Calculated properties

r2SCAN meta-GGA gives Eu2LiSi3 (C2/m, #12) a magnetic moment of 0.00 μB per atom.

DD-r2SCANH with spin-orbit coupling gives Si2O3Br2 (I2_13, #199) a computed energy gap of 8.12 eV.

r2SCAN meta-GGA predicts that ordered Hf0.5Zr0.5N (P6_3/mmc, #194) has a formation enthalpy of -1.91 eV per atom.

r2SCAN with spin-orbit coupling gives Hg2TeI2 (Cc, #9) a proportion of conduction band edge spin polarization along one axis, r2SCAN meta-GGA of 82 % and a valley splitting energy at the top of the valence band with the r2SCAN meta-GGA of 0.000 meV.

r2SCAN meta-GGA gives CrCuCsSe3 (Cmcm, #63) (remark: the magnetic order is undecided) a magnetic moment of 0.40 μB per atom.

DFT (PBE) predicts that RbAg (Pm-3m) has a volume per atom of 40.5 Å³ per atom.

DFT (PBE) predicts that VLu6Sb2 (P-62m, #189) has a volume per atom of 26.1 Å³ per atom.

DFT (PBE) predicts that AuCd-type PtMo has a computed energy gap of 0.00 eV.

PBEsol+DMFT at 600 K with a fixed double counting, paramagnetic predicts that GaCr5Ge2 (I4/mcm, #140) (double counting: fixed, kelvin: 600) has a band gap of the paramagnetic state from DMFT of 0.0 eV, a largest long-time local moment (z component, paramagnetic DMFT) of 2.6 μB and a largest equal-time local moment along one axis in DMFT of 3.21 μB.

r2SCAN meta-GGA gives Bi2CsF7 (C2/c, #15) a formation enthalpy of -2.71 eV per atom.

r2SCAN+rVV10 gives terbium disulfide (TbS2) (P4/nmm, #129) a volume per atom of 19.7 Å³ per atom.

r2SCAN meta-GGA predicts that GaFe3As (P-6m2, #187) has a formation enthalpy of -0.07 eV per atom.